Pt$_2$B in Fddd, orthorhombic, neutral native Pt interstitial, supercell of 24 atoms, under boron-rich conditions by HSE (remark: doubtful: it includes the strain energy of another functional's geometry) → defect formation energy 2.68 eV
Ba$_3$ScTa$_2$O$_9$ in P-3m1, trigonal, neutral Ta vacancy, 30-atom supercell by r²SCAN → density of states within about 0.4 eV of the Fermi level 0.630 states/eV per atom
full-Heusler MnRu$_2$Sb by TM → computed band gap 0.00 eV
VW$_2$CN$_2$ in P-6m2, hexagonal, (11-20) facet, 5.7 Å thick by MACE-MPA-0 (machine-learned potential) → surface energy 2.32 J/m²
HfZn$_2$Ga$_2$ in Cmcm, orthorhombic by GGA-PBEsol → computed band gap 0.00 eV
ordered GaTe$_{0.5}$S$_{0.5}$, sheet by HSE → ionization potential 6.02 eV
Zn$_2$ZrTiSn$_2$O$_{10}$ in Cm, monoclinic by GGA-PBEsol → bulk modulus 155 GPa
RhPdGa in I4mm, tetragonal by GGA-PBEsol (remark: without LO-TO splitting) → top optical phonon 228 cm⁻¹
Nb$_3$Mn$_2$Ru in P4/mmm, tetragonal, Hf at the Nb position (next to 8 Mn and 6 Nb), 1 of 12 replaced by HSE12 → density of states within about 0.4 eV of the Fermi level 0.281 states/eV per atom
BaSrMg$_2$In$_6$ in C222, orthorhombic by MS0 → energy of formation -0.45 eV per atom
Mg$_3$SnSe$_4$ in I-42m, tetragonal, (100) facet, 12.3 Å thick by MS0 (remark: doubtful: it includes the strain energy of another functional's geometry) → surface energy 0.80 J/m²
Ca$_2$LaSe$_3$ in P-3m1, trigonal, neutral native Se interstitial, 24-atom supercell by r²SCAN → largest shift of a host atom 0.331 Å
Sc$_3$Ir$_2$Ga$_4$, (001) film, thickness t ≈ 14 Å (ordered-cell indices), Pb substitution at the outermost Ga sites by GGA-PBEsol → density of states within about 0.2 eV of the Fermi level 0.416 states/eV per atom
Sc4Ni3In in C2/m by GGA-PBEsol → density of states within about 0.4 eV of the Fermi level 0.710 states/eV per atom
Ba2NiSbO6 in Fm-3m by GGA-PBEsol → density of states within about 0.4 eV of the Fermi level 0.348 states/eV per atom
Nb$_2$B$_3$ in C2/c, monoclinic, Ga at the B position (site 1 of 3), 1 of 30 replaced by GGA-PBEsol → density of states within about 0.4 eV of the Fermi level 0.286 states/eV per atom
Pt5Se9Te in P3m1, neutral Se vacancy (site 6 of 9), 60-atom cell by HSE12 → density of states within about 0.4 eV of the Fermi level 0.135 states/eV per atom
La$_2$PdCu in Amm2, orthorhombic, (010) facet, 3.9 Å thick by vdW-DF-cx (remark: doubtful: it includes the strain energy of another functional's geometry) → surface energy 1.31 J/m²
Ti2Ga in I4/mmm, neutral Ga vacancy, 27-atom cell by r²SCAN → density of states within about 0.4 eV of the Fermi level 0.640 states/eV per atom
Y2Al in Pnma, (001) surface, 14.1 Å film by optB88-vdW → density of states within about 0.2 eV of the Fermi level 1.061 states/eV per atom
Cd3Zn3S2Se4 in Pm, As substituting for S (next to 2 Cd and 2 Zn), 1 in 4 by HSE → computed widest gap near the Fermi level 1.375 eV, computed gap between filled and empty levels 0.000 eV
mercury tetraborate (HgB$_4$O$_7$) in Pmn2$_1$, orthorhombic, Ga at the Hg position, 1 of 4 replaced by GGA-PBEsol → net spin moment of the cell 1 μB
Pt$_3$Au$_2$, (0001) film, ≈12-Å-thick layer, film plane {111} in the underlying cubic frame, outermost Pt exchanged for Pd by r²SCAN → density of states within about 0.2 eV of the Fermi level 0.698 states/eV per atom
TaMo$_2$CN$_2$ in P-6m2, hexagonal, (11-20) facet, 7.2 Å thick by HISS → computed band gap 0.00 eV
GdLuNi4Al10 in C2/m by GGA-PBEsol → density of states within about 0.4 eV of the Fermi level 0.380 states/eV per atom, spin polarisation near the Fermi level -11.52 %, largest spin moment on one atom 6.790 μB, energy of mixing from LuNi2Al5 and GdNi2Al5 in the Immm structure 0.127 meV/atom
Pt3AgCu4 in Pmm2 by EAM (force field) → bulk modulus 160 GPa
Ta$_5$Mo$_4$Pt in P4/mmm, tetragonal by r²SCAN → volume 16.7 Å³ per atom
FrLi$_2$As, (010) film, thickness t ≈ 14 Å (ordered-cell indices), Ag substitution at the outermost Li sites by GGA-PBEsol → electron affinity 2.70 eV
LaNiSiN in P4/nmm, (100) surface, 9.5 Å film by HSE → work function 2.92 eV
WAlO4 in P-3m1 by LDA (remark: doubtful: it includes the strain energy of another functional's geometry) → energy of formation -2.37 eV per atom
Sb$_6$S$_4$Se$_2$Te$_3$ in Cm, monoclinic, sheet, number of layers: 1 by LDA (remark: doubtful: it includes the strain energy of another functional's geometry) → energy of formation -0.20 eV per atom
TaWAu, (100) film, roughly 8 Å in thickness, outermost Au sites occupied by Pt by r²SCAN → density of states within about 0.2 eV of the Fermi level 0.635 states/eV per atom